Calculated properties

Q: What does HSE06 hybrid DFT give for the (001) surface of V2WSi6 in C222 (19.1 Å film)?
A: The calculated band gap is 0.00 eV.

Task: estimate the DFT (PBEsol) result for Pd12In3Sb in P4/mmm.
Answer: density of states within about 0.4 eV of the Fermi level 0.641 states/eV per atom